## low-density amorphous structure of InGaZnO4 at 5.53 grams per cubic centimetre, Zn atom (bonded to 4 O; to 5 O without the defect; 3.69 Å from the defect) at interstitial H (charge +1; as a hydroxyl; nearest metals Zn at 2.4 Å, In at 2.6 Å, In at 2.7 Å, Ga at 2.9 Å and In at 3.4 Å)
HSE06 on r²SCAN geometries results
remark: such values missed their lab check; a learned potential made the glass; includes a lasting rearrangement of the glass
QCC C_Q for Zn-67: 18.1 MHz